Within r²SCAN+U, monoclinic CaFe3O(PO4)3 [P2_1/m, no. 11] is found to have an average net Bader charge per Ca atom of 1.69 e, an average net Bader charge per Fe atom of 2.01 e, an average net Bader charge per P atom of 3.89 e and an average net Bader charge per O atom of -1.49 e.
Tm2CdS4 [Fd-3m] was studied in r2SCAN, where its average net Bader charge per Tm atom equals 2.00 e, its average net Bader charge per Cd atom equals 1.02 e and its average net Bader charge per S atom equals -1.25 e.
Within r²SCAN+U, tetragonal Fr2UF8 [I4/mmm, no. 139] is found to have an average net Bader charge per Fr atom of 0.97 e, an average net Bader charge per U atom of 3.37 e and an average net Bader charge per F atom of -0.66 e.
tetragonal FeCo5 [P4/mmm, no. 123] was studied in r2SCAN, where its average net Bader charge per Fe atom equals 0.19 e and its average net Bader charge per Co atom equals -0.04 e.
Within r2SCAN, monoclinic Pd2Pt2Sn [C2/m, no. 12] is found to have an average net Bader charge per Pd atom of -0.11 e, an average net Bader charge per Pt atom of -0.42 e and an average net Bader charge per Sn atom of 1.06 e.
Within r2SCAN, trigonal Hf2FeCu3Al2 [P3m1, no. 156] is found to have an average net Bader charge per Hf atom of 1.55 e, an average net Bader charge per Fe atom of -1.44 e, an average net Bader charge per Cu atom of -1.43 e and an average net Bader charge per Al atom of 1.31 e.
Within r2SCAN, quaternary Heusler CrFeCoAl is found to have an average net Bader charge per Cr atom of 0.57 e, an average net Bader charge per Fe atom of -1.19 e, an average net Bader charge per Co atom of -1.17 e and an average net Bader charge per Al atom of 1.79 e.
Within r²SCAN+rVV10, triclinic C7H8Cl3N4ORe [P-1, no. 2] is found to have an average net Bader charge per Re atom of 2.22 e, an average net Bader charge per C atom of 0.37 e, an average net Bader charge per O atom of -0.75 e, an average net Bader charge per N atom of -0.85 e, an average net Bader charge per H atom of 0.14 e and an average net Bader charge per Cl atom of -0.61 e.
Within r²SCAN+rVV10, monoclinic C12H6N2S4 [P2_1/c, no. 14] is found to have an average net Bader charge per C atom of 0.07 e, an average net Bader charge per H atom of 0.09 e, an average net Bader charge per N atom of -1.26 e and an average net Bader charge per S atom of 0.28 e.
Within r2SCAN, orthorhombic Sc6Ru5As [Immm, no. 71] is found to have an average net Bader charge per Sc atom of 1.50 e, an average net Bader charge per Ru atom of -1.52 e and an average net Bader charge per As atom of -1.40 e.
Within r²SCAN+U, Cd2Fe2O7 [Fd-3m] is found to have an average net Bader charge per Cd atom of 1.38 e, an average net Bader charge per Fe atom of 2.02 e and an average net Bader charge per O atom of -0.97 e.
tetragonal PuRhIrGe2 [I-4m2, no. 119] was studied in r2SCAN, where its average net Bader charge per Pu atom equals 1.46 e, its average net Bader charge per Rh atom equals -0.55 e, its average net Bader charge per Ir atom equals -0.94 e and its average net Bader charge per Ge atom equals 0.02 e.
monoclinic Na2MoTe4O12 [C2/c, no. 15] was studied in r2SCAN, where its average net Bader charge per Na atom equals 0.89 e, its average net Bader charge per Mo atom equals 2.83 e, its average net Bader charge per Te atom equals 2.41 e and its average net Bader charge per O atom equals -1.19 e.
Within r2SCAN, orthorhombic Ca3In4Sn [Cmcm, no. 63] is found to have an average net Bader charge per Ca atom of 1.36 e, an average net Bader charge per In atom of -0.65 e and an average net Bader charge per Sn atom of -1.50 e.
Within r2SCAN, rhombohedral Gd3BiRu4O14 [R-3m, no. 166] is found to have an average net Bader charge per Gd atom of 2.19 e, an average net Bader charge per Bi atom of 2.00 e, an average net Bader charge per Ru atom of 1.89 e and an average net Bader charge per O atom of -1.15 e.
orthorhombic GdRhZn [Pnma, no. 62] was studied in r2SCAN, where its average net Bader charge per Gd atom equals 1.47 e, its average net Bader charge per Rh atom equals -1.39 e and its average net Bader charge per Zn atom equals -0.08 e.
cubic LaYAl4 [F-43m, no. 216] was studied in r2SCAN, where its average net Bader charge per La atom equals 1.04 e, its average net Bader charge per Y atom equals 1.42 e and its average net Bader charge per Al atom equals -0.61 e.
monoclinic La2NiGeN [P2_1/m, no. 11] was studied in r2SCAN, where its average net Bader charge per La atom equals 1.61 e, its average net Bader charge per Ni atom equals -0.33 e, its average net Bader charge per Ge atom equals -1.22 e and its average net Bader charge per N atom equals -1.66 e.
Within r2SCAN, rhombohedral Sc4RuZnGa2 [R-3m, no. 166] is found to have an average net Bader charge per Sc atom of 1.46 e, an average net Bader charge per Ru atom of -1.95 e, an average net Bader charge per Zn atom of -1.16 e and an average net Bader charge per Ga atom of -1.36 e.
Within r2SCAN, tetragonal Sr2TiRh4As3 [P-4m2, no. 115] is found to have an average net Bader charge per Sr atom of 1.36 e, an average net Bader charge per Ti atom of 1.32 e, an average net Bader charge per Rh atom of -0.66 e and an average net Bader charge per As atom of -0.46 e.
Within r²SCAN+rVV10, Cs2IrBr2F4 [I4/mmm] is found to have an average net Bader charge per Cs atom of 0.90 e, an average net Bader charge per Ir atom of 1.73 e, an average net Bader charge per Br atom of -0.44 e and an average net Bader charge per F atom of -0.66 e.
Within r²SCAN+rVV10, monoclinic GaSAt [P2_1/c, no. 14] is found to have an average net Bader charge per Ga atom of 1.15 e, an average net Bader charge per S atom of -0.88 e and an average net Bader charge per At atom of -0.28 e.
Within r2SCAN, rhombohedral In4GaSn2 [R-3m, no. 166] is found to have an average net Bader charge per In atom of 0.14 e, an average net Bader charge per Ga atom of -0.14 e and an average net Bader charge per Sn atom of -0.21 e.
Within r2SCAN, tetragonal Pt2NiAl [P4/mmm, no. 123] is found to have an average net Bader charge per Pt atom of -1.19 e, an average net Bader charge per Ni atom of 0.21 e and an average net Bader charge per Al atom of 2.16 e.
Within r2SCAN, orthorhombic CaAu10In [Pmmm, no. 47] is found to have an average net Bader charge per Ca atom of 1.55 e, an average net Bader charge per Au atom of -0.23 e and an average net Bader charge per In atom of 0.73 e.
Ta5RuPt4 [P4/mmm] was studied in r2SCAN, where its average net Bader charge per Ta atom equals 1.14 e, its average net Bader charge per Ru atom equals -1.02 e and its average net Bader charge per Pt atom equals -1.17 e.
orthorhombic TiNbMo6 [Amm2, no. 38] was studied in r2SCAN, where its average net Bader charge per Ti atom equals 1.19 e, its average net Bader charge per Nb atom equals 0.58 e and its average net Bader charge per Mo atom equals -0.30 e.
Within r2SCAN, tetragonal YAg2Ge2 [I4/mmm, no. 139] is found to have an average net Bader charge per Y atom of 1.73 e, an average net Bader charge per Ag atom of -0.24 e and an average net Bader charge per Ge atom of -0.63 e.
rhombohedral PdPtAg2 [R3m, no. 160] was studied in r2SCAN, where its average net Bader charge per Pd atom equals -0.12 e, its average net Bader charge per Pt atom equals -0.23 e and its average net Bader charge per Ag atom equals 0.18 e.
triclinic PdH2I8 [P-1, no. 2] was studied in r²SCAN+rVV10, where its average net Bader charge per Pd atom equals 0.21 e, its average net Bader charge per H atom equals -0.01 e and its average net Bader charge per I atom equals -0.02 e.
Within r2SCAN, orthorhombic Ni2Pt [Pnma, no. 62] is found to have an average net Bader charge per Ni atom of 0.25 e and an average net Bader charge per Pt atom of -0.50 e.
Within r2SCAN, monoclinic Na2MnSn2S6 [C2/m, no. 12] is found to have an average net Bader charge per Na atom of 0.87 e, an average net Bader charge per Mn atom of 1.30 e, an average net Bader charge per Sn atom of 1.72 e and an average net Bader charge per S atom of -1.08 e.